{"compound": "orthorhombic CeP5O14", "space_group": "Pmna", "method": "r2SCAN+U", "net magnetization [μ_B/atom]": 0.1}
{"compound": "orthorhombic rubidium lithium chromium oxide Rb2LiCrO4", "space_group": "Fddd", "method": "r2SCAN+U", "net magnetization [μ_B/atom]": 0.0}
{"compound": "tetragonal MnNi3Zn2 intermetallic", "space_group": "P4/mmm", "method": "DFT-r2SCAN", "net magnetization [μ_B/atom]": 0.9}
{"compound": "tetragonal Ta2FeRh intermetallic", "space_group": "P4/mmm", "method": "DFT-r2SCAN", "net magnetization [μ_B/atom]": 0.1}
{"compound": "monoclinic La8CoRh2Au intermetallic", "space_group": "P2/m", "method": "DFT-r2SCAN", "net magnetization [μ_B/atom]": 0.0}
{"compound": "tetragonal MoMnRh6 intermetallic", "space_group": "P4/mmm", "method": "DFT-r2SCAN", "net magnetization [μ_B/atom]": 0.0}
{"compound": "triclinic rubidium silver vanadium chloride RbAg2VCl8", "space_group": "P-1", "method": "r2SCAN+rVV10", "net magnetization [μ_B/atom]": 0.0}
{"compound": "trigonal barium manganese tungsten oxide Ba3Mn2WO9", "space_group": "P-3m1", "method": "r2SCAN+U", "net magnetization [μ_B/atom]": 0.5}
{"compound": "monoclinic magnesium iron gallium oxide MgFeGa4O8", "space_group": "Cm", "method": "r2SCAN+U", "net magnetization [μ_B/atom]": 0.0}
{"compound": "MgMn4Pd5", "space_group": "Pmmm", "method": "DFT-r2SCAN", "net magnetization [μ_B/atom]": 0.0}
{"compound": "tetragonal Hf2CuAg3 intermetallic", "space_group": "P4mm", "method": "DFT-r2SCAN", "net magnetization [μ_B/atom]": 0.1}
{"compound": "monoclinic Sr2La2CoFeO8", "space_group": "Pm", "method": "r2SCAN+U", "net magnetization [μ_B/atom]": 0.0}